Q: What does harmonic transition-state theory on r²SCAN+rVV10//rev-vdW-DF2 give for the reaction Ru(dmpd)* → Ru* + dmpd* on Ru(0001) (dmpd: 2,4-dimethylpentadienyl) (remark: the same calculation in rev-vdW-DF2 missed its lab check on barriers; the barrier may be too low, as DFT didn't follow the whole path)?
A: The base-10 logarithm of the forward reaction rate constant in s⁻¹ at 200 °C is 4.3, the base-10 logarithm of the forward reaction rate constant in s⁻¹ at 300 °C is 5.6, the base-10 logarithm of the forward reaction rate constant in s⁻¹ at 400 °C is 6.5 and the log10 of the backward rate constant in site⁻¹ s⁻¹ at 300 °C and unit coverages is 2.1.